{"formula": "InSn5(010) slab", "sg": "Cmmm, no. 65", "case": "14.4 Å film", "xc": "LDA", "remark": "doubtful: it includes the strain energy of another functional's geometry", "surface energy [J/m2]": 0.6}
{"formula": "Mg2TiSiN4", "sg": "Pmn2_1, no. 31", "case": "O_{N} (site 1 of 3), 1 in 16", "xc": "AM05", "net spin moment of the cell [μB]": 0.901, "largest spin moment on one atom [μB]": 0.627}